Calculated properties

According to ωB97X-D3(BJ) (ωB97X-V for some structures), the metathesis reaction WF6 + In(CH3)3 → W(CH3)F5 + In(CH3)2F in the gas phase has a S(TS) − S(separated reactants) at 298 K and 1 bar on the singlet spin surface of -180.0 J/(mol K) and a zero-point energy of the singlet transition state relative to the separated reactants of 6.6 kJ/mol. At the ωB97X-D3(BJ) level, the gas-phase abstraction Mo(PhEt)2 + CH3 → Mo(cyclo[C(CH2CH2)CHCHCHCHCH])(PhEt) + CH4 (PhEt: ethylbenzene) shows an entropy of activation at 298 K with respect to the free reactants (doublet channel, 1 bar standard state) of -118.0 J/(mol K) and a vibrational zero-point component of Δ‡H on the doublet PES referenced to the separated reactants of -4.0 kJ/mol. At the ωB97X-D3(BJ) level, the gas-phase oxidative addition Rh(EtCp) + HF → RhH(EtCp)F shows a S(TS) − S(separated reactants) at 298 K and 1 bar on the singlet spin surface of -153.7 J/(mol K) and a zero-point energy of the singlet transition state relative to the separated reactants of -2.8 kJ/mol. According to ωB97X-D3(BJ), the gas-phase addition RuOF4 + N2H4 → Ru(NH2NH)(OH)F4 has a Δ‡S at 298 K and 1 bar (triplet path, vs. separated reactants) of -132.5 J/(mol K) and a ZPE correction to ΔH‡ (triplet surface, relative to separated reactants) of -4.0 kJ/mol. According to ωB97X-D3(BJ), the gas-phase ligand exchange BBr(CH2CH3)2 + Zn(C2H5)2 → B(CH2CH3)3 + Zn(C2H5)Br has a S(TS) − S(separated reactants) at 298 K and 1 bar on the singlet spin surface of -204.3 J/(mol K) and a zero-point energy of the singlet transition state relative to the separated reactants of 6.1 kJ/mol. At the ωB97X-D3(BJ) level, the gas-phase silylation Ni(dmap)2 + SiH2Cl2 → Ni(SiHCl2)(dmap) + Hdmap (Hdmap: 1-dimethylamino-2-propanol, dmap: 1-dimethylamino-2-propoxide) (remark: spin-contaminated) shows a S(TS) − S(separated reactants) at 298 K and 1 bar on the singlet spin surface of -184.2 J/(mol K) and a zero-point energy of the singlet transition state relative to the separated reactants of 11.5 kJ/mol. According to ωB97X-D3(BJ), the gas-phase reaction AlH(CH3)F + HF → AlHF2 + CH4 has a S(TS) − S(separated reactants) at 298 K and 1 bar on the singlet spin surface of -141.9 J/(mol K) and a zero-point energy of the singlet transition state relative to the separated reactants of 3.7 kJ/mol. At the ωB97X-D3(BJ) level, Br + AlH(CH3)2 → HBr + AlH(CH2)(CH3) (abstraction, gas phase) shows an entropy of activation at 298 K with respect to the free reactants (doublet channel, 1 bar standard state) of -107.4 J/(mol K) and a vibrational zero-point component of Δ‡H on the doublet PES referenced to the separated reactants of -13.2 kJ/mol. At the ωB97X-D3(BJ) level, the gas-phase protolysis Rh(EtCp)(chd) + HBr → Rh(chd)Br + EtCpH (EtCpH: 1-ethylcyclopentadiene, chd: 1,3-cyclohexadiene) shows a S(TS) − S(separated reactants) at 298 K and 1 bar on the singlet spin surface of -152.4 J/(mol K) and a zero-point energy of the singlet transition state relative to the separated reactants of 1.4 kJ/mol. At the ωB97X-D3(BJ) level, the gas-phase silylation Co(EtCp)2 + SiH4 → Co(EtCp)(SiH3) + EtCpH (EtCpH: 1-ethylcyclopentadiene) shows a quartet-path activation entropy (298 K, 1 bar) relative to the isolated reactants of -117.4 J/(mol K) and a zero-point part of the activation enthalpy, quartet route, from infinitely separated reactants of -4.0 kJ/mol. At the ωB97X-D3(BJ) level, the gas-phase reaction Ta(CH3)Cl2F2 + HF → TaCl2F3 + CH4 shows a S(TS) − S(separated reactants) at 298 K and 1 bar on the singlet spin surface of -159.3 J/(mol K) and a zero-point energy of the singlet transition state relative to the separated reactants of 2.4 kJ/mol. At the ωB97X-D3(BJ) (ωB97X-V for some structures) level, the metathesis reaction WF6 + Ga(CH3)3 → W(CH3)F5 + Ga(CH3)2F in the gas phase shows a S(TS) − S(separated reactants) at 298 K and 1 bar on the singlet spin surface of -176.3 J/(mol K) and a zero-point energy of the singlet transition state relative to the separated reactants of 7.6 kJ/mol. At the ωB97X-D3(BJ) level, the gas-phase protolysis Co(Me-amd)2 + N2H4 → Co(Me-amd)(NH2NH) + HMe-amd (HMe-amd: N,N'-dimethylacetamidine, Me-amd: N,N'-dimethylacetamidinate) shows a quartet-path activation entropy (298 K, 1 bar) relative to the isolated reactants of -162.6 J/(mol K) and a zero-point part of the activation enthalpy, quartet route, from infinitely separated reactants of -4.3 kJ/mol. At the ωB97X-D3(BJ) level, the gas-phase silylation Cu(iPr-amd) + Si2Cl6 → Cu(SiCl3) + SiCl3N(C(CH3)(NCH(CH3)2))(CH(CH3)2) (iPr-amd: N,N'-diisopropylacetamidinate) shows a S(TS) − S(separated reactants) at 298 K and 1 bar on the singlet spin surface of -208.4 J/(mol K) and a zero-point energy of the singlet transition state relative to the separated reactants of 7.1 kJ/mol. At the ωB97X-D3(BJ) level, the gas-phase oxidative addition RhH(CO)3 + HBr → RhH2Br(CO)3 shows a S(TS) − S(separated reactants) at 298 K and 1 bar on the singlet spin surface of -141.7 J/(mol K) and a zero-point energy of the singlet transition state relative to the separated reactants of 3.0 kJ/mol. According to ωB97X-D3(BJ), the metathesis reaction SiF4 + BBr3 → SiBrF3 + BBr2F in the gas phase has a S(TS) − S(separated reactants) at 298 K and 1 bar on the singlet spin surface of -160.9 J/(mol K) and a zero-point energy of the singlet transition state relative to the separated reactants of 1.5 kJ/mol. According to ωB97X-D3(BJ), the gas-phase ligand exchange SiF4 + SiH(CH3)3 → SiHF3 + SiF(CH3)3 has a S(TS) − S(separated reactants) at 298 K and 1 bar on the singlet spin surface of -153.4 J/(mol K) and a zero-point energy of the singlet transition state relative to the separated reactants of 4.0 kJ/mol. According to PBE0-D3(BJ), the gas-phase reaction AlH2(iPr-amd) → AlH(CH3CH(CH3)NC(CH2)NCH(CH3)CH3) + H2 (iPr-amd: N,N'-diisopropylacetamidinate) (remark: the same calculation in ωB97M-V missed its lab check on main-group barriers) has a ΔS‡ at 298 K and 1 bar for one step of -30 J/(mol K). At the ωB97X-D3(BJ) level, the gas-phase insertion reaction of SiF2 with SiH2I2 giving SiHF2SiHI2 shows a S(TS) − S(separated reactants) at 298 K and 1 bar on the singlet spin surface of -163.2 J/(mol K) and a zero-point energy of the singlet transition state relative to the separated reactants of 0.5 kJ/mol. At the ωB97X-D3(BJ) level, the gas-phase reaction Hf(MeCp)2(CH3)2 + SiH(NH2)3 → HfH(MeCp)2(CH3) + Si(CH3)(NH2)3 (second reactant: a molecular model of a hydride on nitride; surface modeled: silicon nitride) shows a S(TS) − S(separated reactants) at 298 K and 1 bar on the singlet spin surface of -226.5 J/(mol K) and a zero-point energy of the singlet transition state relative to the separated reactants of 14.9 kJ/mol. According to ωB97X-D3(BJ), the metathesis reaction GeCl4 + BBr3 → GeBrCl3 + BBr2Cl in the gas phase has a S(TS) − S(separated reactants) at 298 K and 1 bar on the singlet spin surface of -169.2 J/(mol K) and a zero-point energy of the singlet transition state relative to the separated reactants of 1.5 kJ/mol. According to ωB97X-D3(BJ), the gas-phase reaction MoH2Cp2 + Si(NH2)(OSiH3)3 → MoH(NH2)Cp2 + SiH(OSiH3)3 (second reactant: a molecular model of an amino group on oxide; surface modeled: silicon oxynitride) has a S(TS) − S(separated reactants) at 298 K and 1 bar on the singlet spin surface of -245.6 J/(mol K) and a zero-point energy of the singlet transition state relative to the separated reactants of 13.9 kJ/mol. According to ωB97X-D3(BJ), the gas-phase reaction Nb(CH3)3Cl2 + HI → Nb(CH3)2Cl2I + CH4 has a S(TS) − S(separated reactants) at 298 K and 1 bar on the singlet spin surface of -157.0 J/(mol K) and a zero-point energy of the singlet transition state relative to the separated reactants of 5.1 kJ/mol. At the ωB97X-D3(BJ) level, the gas-phase abstraction Co(tmeda)Cl2 + NH2 → Co(CH3N(CH2)CH2CH2N(CH3)CH3)Cl2 + NH3 (tmeda: tetramethylethylenediamine) shows a Δ‡S at 298 K and 1 bar (triplet path, vs. separated reactants) of -188.6 J/(mol K) and a ZPE correction to ΔH‡ (triplet surface, relative to separated reactants) of 7.8 kJ/mol. According to ωB97X-D3(BJ), the gas-phase abstraction Nb(N(CH3)2)5 + H → Nb(CH3NCH2)(N(CH3)2)4 + H2 has an entropy of activation at 298 K with respect to the free reactants (doublet channel, 1 bar standard state) of -87.8 J/(mol K) and a vibrational zero-point component of Δ‡H on the doublet PES referenced to the separated reactants of -5.7 kJ/mol. According to ωB97X-D3(BJ), the gas-phase reaction Co(acac)2 + SiH2Cl2 → Co(SiHCl2)(acac) + Hacac (Hacac: acetylacetone (enol), acac: acetylacetonate) has a quartet-path activation entropy (298 K, 1 bar) relative to the isolated reactants of -158.8 J/(mol K) and a zero-point part of the activation enthalpy, quartet route, from infinitely separated reactants of -5.9 kJ/mol. According to ωB97X-D3(BJ), the vapor-phase protonolysis CpRh(η⁴-C4H6) + CH3SH → Rh(CH2CHCHCH2)(CH3S) + CpH has a S(TS) − S(separated reactants) at 298 K and 1 bar on the singlet spin surface of -169.1 J/(mol K) and a zero-point energy of the singlet transition state relative to the separated reactants of -5.4 kJ/mol. According to ωB97X-D3(BJ), the metathesis reaction SiCl2(CH3)2 + Al(CH3)3 → SiCl(CH3)3 + Al(CH3)2Cl in the gas phase has a S(TS) − S(separated reactants) at 298 K and 1 bar on the singlet spin surface of -196.3 J/(mol K) and a zero-point energy of the singlet transition state relative to the separated reactants of 10.5 kJ/mol. At the ωB97X-D3(BJ) level, the gas-phase reaction TiI4 + PH3 → Ti(PH2)I3 + HI shows a S(TS) − S(separated reactants) at 298 K and 1 bar on the singlet spin surface of -132.6 J/(mol K) and a zero-point energy of the singlet transition state relative to the separated reactants of -3.4 kJ/mol. At the ωB97X-D3(BJ) level, the gas-phase oxygen transfer Rh(hfac)(CO) + N2O → RhO(hfac)(CO) + N2 (hfac: hexafluoroacetylacetonate) shows a Δ‡S at 298 K and 1 bar (triplet path, vs. separated reactants) of -147.4 J/(mol K) and a ZPE correction to ΔH‡ (triplet surface, relative to separated reactants) of -3.8 kJ/mol. According to ωB97X-D3(BJ), the gas-phase abstraction Mo((CH3)3CN)2Cl2 + SiH3 → Mo((CH3)3CN)2Cl + SiH3Cl has an entropy of activation at 298 K with respect to the free reactants (doublet channel, 1 bar standard state) of -155.4 J/(mol K) and a vibrational zero-point component of Δ‡H on the doublet PES referenced to the separated reactants of 9.3 kJ/mol. According to ωB97X-D3(BJ), the abstraction reaction GeH4 + NH2 → GeH3 + NH3 in the gas phase has an entropy of activation at 298 K with respect to the free reactants (doublet channel, 1 bar standard state) of -100.8 J/(mol K) and a vibrational zero-point component of Δ‡H on the doublet PES referenced to the separated reactants of 3.6 kJ/mol.